CrTcF6 (space group R-3) was studied in HSE06, where its electronic band gap at the HSE06 level equals 1.57 eV.